Simulation summary

We ran WC on ScGaAl2N4 in P-42m, #111 (-4.5% axial strain in the [001] direction) and found that its E(ε) − E(0) is 8.279 meV per atom and its applied uniaxial stress (σ > 0 for tension) is -4.379 GPa.

When YHOSe in P21/m, #11 (-4.5% isotropic strain within the (001) plane) is calculated with MACE-MPA-0+D3(BJ) (machine-learned potential), the E(ε) − E(0) is 28.49 meV per atom and the average of the two in-plane principal stresses (tension taken as positive) is -6.069 GPa.